Simulation summary

gaseous Si(GeH3)(OMe)3, name: (germyl)trimethoxysilane by ωB97M-V//ωB97X-D3(BJ) -> O 2p character of the vertically ionized orbital 38 %, Ge 4p character of the vertically ionized orbital 30 %, H 1s character of the vertically ionized orbital 12 %, Si 3p character of the vertically ionized orbital 6 %, proportion of the orbital vacated on vertical ionisation lying outside the occupied shells of the free atoms 5 %, RMS radius of the vertically ionized orbital 2.1 Å
gaseous HfF(OH)3, name: fluorotrihydroxohafnium by ωB97M-V//ωB97X-D3(BJ) -> O 2p character of the vertically ionized orbital 99 %, RMS radius of the vertically ionized orbital 2.0 Å
gaseous Sc(OH)3, name: trihydroxoscandium by ωB97M-V//ωB97X-D3(BJ) -> O 2p character of the vertically ionized orbital 99 %, RMS radius of the vertically ionized orbital 2.1 Å
gaseous Si(OH)(OMe)3, name: hydroxytrimethoxysilane by ωB97M-V//ωB97X-D3(BJ) -> O 2p character of the vertically ionized orbital 77 %, H 1s character of the vertically ionized orbital 14 %, C 2p character of the vertically ionized orbital 7 %, RMS radius of the vertically ionized orbital 2.0 Å
gaseous AsH2(OiPr), name: isopropoxyarsine by ωB97M-V//ωB97X-D3(BJ) -> O 2p character of the vertically ionized orbital 59 %, C 2p character of the vertically ionized orbital 16 %, H 1s character of the vertically ionized orbital 15 %, As 4p character of the vertically ionized orbital 6 %, RMS radius of the vertically ionized orbital 1.7 Å
gaseous MoO2Cl2(OMe2), name: dichloro(dimethyl ether)dioxomolybdenum by ωB97M-V//ωB97X-D3(BJ) -> O 2p character of the vertically ionized orbital 61 %, H 1s character of the vertically ionized orbital 17 %, Cl 3p character of the vertically ionized orbital 14 %, C 2p character of the vertically ionized orbital 7 %, RMS radius of the vertically ionized orbital 1.8 Å
gaseous SnCl3(OSiH3), name: trichloro(siloxo)tin by ωB97M-V//ωB97X-D3(BJ) -> O 2p character of the vertically ionized orbital 52 %, H 1s character of the vertically ionized orbital 33 %, Si 3p character of the vertically ionized orbital 7 %, Cl 3p character of the vertically ionized orbital 6 %, RMS radius of the vertically ionized orbital 1.9 Å